First-principles data

| Formula | Space group | Theory | Result |
|---|---|---|---|
| LaCuAgZn3 | P-6m2, #187 | r²SCAN | imaginary part of the dielectric constant due to interband transitions at 0.5 eV 71; imaginary part of the dielectric constant due to interband transitions at 0.75 eV 59; imaginary part of the dielectric constant due to interband transitions at 1 eV 36; imaginary part of the dielectric constant due to interband transitions at 1.25 eV 25; imaginary part of the dielectric constant due to interband transitions at 1.5 eV 21; imaginary part of the dielectric constant due to interband transitions at 2 eV 15 |
| CaMgAgZn2 | Imm2, #44 | r²SCAN | imaginary part of the dielectric constant due to interband transitions at 3 eV 4.7; imaginary part of the dielectric constant due to interband transitions at 5 eV 2.9 |
| MnCo | R-3m | r²SCAN | imaginary part of the dielectric constant due to interband transitions at 0.5 eV 58; imaginary part of the dielectric constant due to interband transitions at 0.75 eV 60; imaginary part of the dielectric constant due to interband transitions at 1 eV 57; imaginary part of the dielectric constant due to interband transitions at 1.25 eV 31; imaginary part of the dielectric constant due to interband transitions at 1.5 eV 26; imaginary part of the dielectric constant due to interband transitions at 2 eV 21 |
| LaNi2Sb2 | P4/nmm, #129 | r²SCAN | imaginary part of the dielectric constant due to interband transitions at 3 eV 11; imaginary part of the dielectric constant due to interband transitions at 5 eV 8.9 |
| Mg2Ir3In | Cmmm | r²SCAN | imaginary part of the dielectric constant due to interband transitions at 3 eV 10; imaginary part of the dielectric constant due to interband transitions at 5 eV 6.4 |
| Ra4PoI5 | Immm, #71 | r²SCAN+rVV10 | imaginary part of the dielectric constant due to interband transitions at 0.5 eV 0.88; imaginary part of the dielectric constant due to interband transitions at 0.75 eV 3.1; imaginary part of the dielectric constant due to interband transitions at 1 eV 6.1; imaginary part of the dielectric constant due to interband transitions at 1.25 eV 0.81; imaginary part of the dielectric constant due to interband transitions at 1.5 eV 0.50; imaginary part of the dielectric constant due to interband transitions at 2 eV 0.29 |
| Cu3MgCo4O12 | Im-3, #204 | r²SCAN+U | imaginary part of the dielectric constant due to interband transitions at 3 eV 8.6; imaginary part of the dielectric constant due to interband transitions at 5 eV 5.7 |
| CaIrPN | P4/nmm | r²SCAN | imaginary part of the dielectric constant due to interband transitions at 0.5 eV 0.03; imaginary part of the dielectric constant due to interband transitions at 0.75 eV 0.05; imaginary part of the dielectric constant due to interband transitions at 1 eV 0.06; imaginary part of the dielectric constant due to interband transitions at 1.25 eV 0.93; imaginary part of the dielectric constant due to interband transitions at 1.5 eV 3.9; imaginary part of the dielectric constant due to interband transitions at 2 eV 4.3 |
| Ba2NiPdZn6 | Fm-3m, #225 | r²SCAN | imaginary part of the dielectric constant due to interband transitions at 0.5 eV 32; imaginary part of the dielectric constant due to interband transitions at 0.75 eV 31; imaginary part of the dielectric constant due to interband transitions at 1 eV 6.4; imaginary part of the dielectric constant due to interband transitions at 1.25 eV 5.1; imaginary part of the dielectric constant due to interband transitions at 1.5 eV 11; imaginary part of the dielectric constant due to interband transitions at 2 eV 14 |
| ErCoGa5 | P4/mmm | r²SCAN | imaginary part of the dielectric constant due to interband transitions at 0.5 eV 35; imaginary part of the dielectric constant due to interband transitions at 0.75 eV 33; imaginary part of the dielectric constant due to interband transitions at 1 eV 28; imaginary part of the dielectric constant due to interband transitions at 1.25 eV 25; imaginary part of the dielectric constant due to interband transitions at 1.5 eV 23; imaginary part of the dielectric constant due to interband transitions at 2 eV 23 |
| Cu4Zn2Ge | Cmmm | r²SCAN | imaginary part of the dielectric constant due to interband transitions at 3 eV 9.4; imaginary part of the dielectric constant due to interband transitions at 5 eV 6.0 |
| Mg2Pd5As | Pbam | r²SCAN | imaginary part of the dielectric constant due to interband transitions at 0.5 eV 54; imaginary part of the dielectric constant due to interband transitions at 0.75 eV 56; imaginary part of the dielectric constant due to interband transitions at 1 eV 41; imaginary part of the dielectric constant due to interband transitions at 1.25 eV 31; imaginary part of the dielectric constant due to interband transitions at 1.5 eV 30; imaginary part of the dielectric constant due to interband transitions at 2 eV 21 |
| Zr5Sn3C | P63/mcm, #193 | r²SCAN | imaginary part of the dielectric constant due to interband transitions at 3 eV 15; imaginary part of the dielectric constant due to interband transitions at 5 eV 11 |
| Y2Cu2SnSi | P-6m2 | r²SCAN | imaginary part of the dielectric constant due to interband transitions at 0.5 eV 12; imaginary part of the dielectric constant due to interband transitions at 0.75 eV 16; imaginary part of the dielectric constant due to interband transitions at 1 eV 62; imaginary part of the dielectric constant due to interband transitions at 1.25 eV 26; imaginary part of the dielectric constant due to interband transitions at 1.5 eV 26; imaginary part of the dielectric constant due to interband transitions at 2 eV 12 |
| Li3Au5 | Cmmm | r²SCAN | imaginary part of the dielectric constant due to interband transitions at 0.5 eV 106; imaginary part of the dielectric constant due to interband transitions at 0.75 eV 71; imaginary part of the dielectric constant due to interband transitions at 1 eV 45; imaginary part of the dielectric constant due to interband transitions at 1.25 eV 28; imaginary part of the dielectric constant due to interband transitions at 1.5 eV 15; imaginary part of the dielectric constant due to interband transitions at 2 eV 8.2 |
| Ag7Au2 | P-31m, #162 | r²SCAN | imaginary part of the dielectric constant due to interband transitions at 0.5 eV 61; imaginary part of the dielectric constant due to interband transitions at 0.75 eV 19; imaginary part of the dielectric constant due to interband transitions at 1 eV 7.2; imaginary part of the dielectric constant due to interband transitions at 1.25 eV 3.5; imaginary part of the dielectric constant due to interband transitions at 1.5 eV 2.0; imaginary part of the dielectric constant due to interband transitions at 2 eV 0.85 |
| BaPtZnSn2 | P4/nmm, #129 | r²SCAN | imaginary part of the dielectric constant due to interband transitions at 3 eV 12; imaginary part of the dielectric constant due to interband transitions at 5 eV 6.9 |
| V2W3Mo4 | P-3m1, #164 | r²SCAN | imaginary part of the dielectric constant due to interband transitions at 3 eV 21; imaginary part of the dielectric constant due to interband transitions at 5 eV 22 |
| BaPd2Ge2 | Cmcm, #63 | r²SCAN | imaginary part of the dielectric constant due to interband transitions at 3 eV 9.1; imaginary part of the dielectric constant due to interband transitions at 5 eV 5.2 |
| Y3Ir5B2 | P4/mbm, #127 | r²SCAN | imaginary part of the dielectric constant due to interband transitions at 0.5 eV 30; imaginary part of the dielectric constant due to interband transitions at 0.75 eV 28; imaginary part of the dielectric constant due to interband transitions at 1 eV 48; imaginary part of the dielectric constant due to interband transitions at 1.25 eV 40; imaginary part of the dielectric constant due to interband transitions at 1.5 eV 30; imaginary part of the dielectric constant due to interband transitions at 2 eV 23 |
| OsO2 | P42/mnm, #136 | r²SCAN | imaginary part of the dielectric constant due to interband transitions at 3 eV 0.21; imaginary part of the dielectric constant due to interband transitions at 5 eV 6.1 |
| SrRh4Ge6 | I-42m, #121 | r²SCAN | imaginary part of the dielectric constant due to interband transitions at 0.5 eV 29; imaginary part of the dielectric constant due to interband transitions at 0.75 eV 15; imaginary part of the dielectric constant due to interband transitions at 1 eV 15; imaginary part of the dielectric constant due to interband transitions at 1.25 eV 11; imaginary part of the dielectric constant due to interband transitions at 1.5 eV 11; imaginary part of the dielectric constant due to interband transitions at 2 eV 20 |
| BaZnIn | P-6m2, #187 | r²SCAN | imaginary part of the dielectric constant due to interband transitions at 3 eV 12; imaginary part of the dielectric constant due to interband transitions at 5 eV 4.2 |
| ZrPt2Zn2 | I4/mmm, #139 | r²SCAN | imaginary part of the dielectric constant due to interband transitions at 0.5 eV 56; imaginary part of the dielectric constant due to interband transitions at 0.75 eV 34; imaginary part of the dielectric constant due to interband transitions at 1 eV 38; imaginary part of the dielectric constant due to interband transitions at 1.25 eV 31; imaginary part of the dielectric constant due to interband transitions at 1.5 eV 16; imaginary part of the dielectric constant due to interband transitions at 2 eV 15 |
| Ir3Ge2 | Cmcm | r²SCAN | imaginary part of the dielectric constant due to interband transitions at 3 eV 18; imaginary part of the dielectric constant due to interband transitions at 5 eV 11 |
| HfNiPdZn | I-4m2, #119 | r²SCAN | imaginary part of the dielectric constant due to interband transitions at 3 eV 16; imaginary part of the dielectric constant due to interband transitions at 5 eV 11 |
| Zr2Pt2Au | P4/mbm, #127 | r²SCAN | imaginary part of the dielectric constant due to interband transitions at 0.5 eV 63; imaginary part of the dielectric constant due to interband transitions at 0.75 eV 53; imaginary part of the dielectric constant due to interband transitions at 1 eV 28; imaginary part of the dielectric constant due to interband transitions at 1.25 eV 25; imaginary part of the dielectric constant due to interband transitions at 1.5 eV 18; imaginary part of the dielectric constant due to interband transitions at 2 eV 14 |
| YPd12B4 | Im-3, #204 | r²SCAN | imaginary part of the dielectric constant due to interband transitions at 3 eV 13; imaginary part of the dielectric constant due to interband transitions at 5 eV 9.9 |
| Ti5Sn3P | P63/mcm, #193 | r²SCAN | imaginary part of the dielectric constant due to interband transitions at 3 eV 14; imaginary part of the dielectric constant due to interband transitions at 5 eV 12 |
| Ti6TaAl5 | Cmmm, #65 | r²SCAN | imaginary part of the dielectric constant due to interband transitions at 3 eV 15; imaginary part of the dielectric constant due to interband transitions at 5 eV 6.6 |
| Sc5Sn | Cmmm, #65 | r²SCAN | imaginary part of the dielectric constant due to interband transitions at 3 eV 9.7; imaginary part of the dielectric constant due to interband transitions at 5 eV 7.8 |
| MgZrNiCu | F-43m, #216 | r²SCAN | imaginary part of the dielectric constant due to interband transitions at 3 eV 13; imaginary part of the dielectric constant due to interband transitions at 5 eV 6.5 |